Simulation summary

Task: estimate the DFT (PBEsol) result for Sc2AlBN4 in Cm (remark: doubtful).
Answer: m_e* 0.97 m_0

Q: What does MACE-MPA-0 (machine-learned potential) give for ScCoSi in Pnma (ε_[100] = -1.5%, uniaxial)?
A: The strain-induced change in total energy is 1.836 meV/atom and the uniaxial tensile stress (negative in compression) is -2.694 GPa.

Task: estimate the GW (G₀W₀@PBE) result for LiMgAs in F-43m (ε_[001] = +0.75%, uniaxial).
Answer: computed E_gap 2.0 eV

Task: estimate the DFT (PBE) result for WMoO6 in Fm-3m (+1% uniaxial strain along [111]).
Answer: unit-cell parameter a 7.648 angstrom, density ρ 5.580 g cm⁻³, average nearest-neighbour interatomic distance 1.910 angstrom, distance from molybdenum to the closest atom in its first coordination shell 1.909 angstrom, first-shell Mo bond distance (max.) 1.909 angstrom and avg. transverse strain ε_T -0.359 %